First-principles data

formula, space group, functional, result
Ba1 H4 O4 P2, "Ccce, no. 68", r²SCAN+rVV10, electron m* (∥ c) 0.67 m_e; me*[010] 0.71 m_e; electron effective mass along a 1.1 m_e
Ag1 Ir1 Pt1, "P4/nmm, no. 129", r2SCAN, nearest-neighbour Ir–Ir distance 2.66 Å; dNN(Ir–Pt) 2.76 Å; nearest-neighbour Ag–Ag distance 2.77 Å